Computed values

MnLi3 in P4/mmm; vdW-DF2 (remark: doubtful: it includes the strain energy of another functional's geometry); ΔEf: 0.17 eV atom⁻¹
Sn3Ge13 in P3m1, trigonal; GGA-PBE; ΔEf: 0.05 eV atom⁻¹
Cr2HfTiN4 in P2/m, monoclinic; PET-OMat-S (machine-learned potential); ΔEf: -1.12 eV atom⁻¹
Nb2SnGeO8 in Cmm2, orthorhombic; DFT-LDA (remark: doubtful: it includes the strain energy of another functional's geometry); ΔEf: -2.51 eV atom⁻¹